## H4MnNBr3 (P63, #173), with the lattice vectors of H4FeNBr3
PBEsol results
magnetic moment per atom: 0.56 μB/atom

## Mg2CdY3Cu3 (Amm2, #38), -2.25% biaxial strain parallel to (001), zero out-of-plane strain
HISS results
density of states within about 0.2 eV of the Fermi energy: 0.595 states/eV per atom
strain energy: 10.39 meV atom⁻¹
average in-plane stress (tensile positive): -3.591 GPa

## Co3Au7 (C2/m)
AM05 results
density of states within about 0.2 eV of the Fermi energy: 1.219 states/eV per atom
spin polarization near the Fermi level: -77.40 %
largest single-site spin moment (m_max): 1.804 μB

## Gd2BiO2 (I4/mmm)
PBEsol+U+SOC results
density of states within about 0.2 eV of the Fermi energy: 0.136 states/eV per atom
largest single-site spin moment (m_max): 6.817 μB
maximum absolute site-resolved orbital moment m_orb: 0.008 μB

## Ag4Au4Al (Cm, #8)
PBEsol results
V/N: 16.6 Å³/atom

## ScAuAl (P-62c, #190), -0.8% (10-10) biaxial strain
PBEsol results
theoretical density: 8.291 g cm⁻³
mean NN distance: 2.690 Å
strain perpendicular to the (10-10) plane: 0.729 %

## Ge2Bi2Se5, 2D form, in-plane strain: +1%, biaxial
r2SCAN results
directionally averaged hole effective mass (harmonic mean): 1.022 mₑ
strain energy: 1.374 meV atom⁻¹
mean in-plane 2D stress (positive = tensile): 1.574 N/m

## Ti3Se5 (C2/c), +3.6% uniaxial strain along [010]
GFN1-xTB (tight binding) results
density of states within about 0.4 eV of the Fermi energy: 2.452 states/eV per atom